First-principles data

Within r²SCAN, the neutral Ca self-interstitial (Caᵢ) in Pt₆CaB₂ in P3̄1m (27-atom cell) is found to have a density of states within about 0.4 eV of the Fermi energy of 0.284 states/eV per atom.

Within DFT-LDA, a Zr-on-Al substitution (Zr_Al) (site 1 of 2) in Al₄SrO₇ in C2/c (1 in 8) (remark: doubtful: it includes the strain energy of another functional's geometry) is found to have a substitutional energy of 1.4 eV.

Within r²SCAN+SOC, InMgLi₂ (110) in Fm3̄m (11.7 Å film) (remark: doubtful) is found to have a density of states within about 0.2 eV of the Fermi energy of 0.338 states/eV per atom.

Within HSE, MgCaBa₃ in Cmcm is found to have a calculated VBM–CBM gap of 0.0 eV.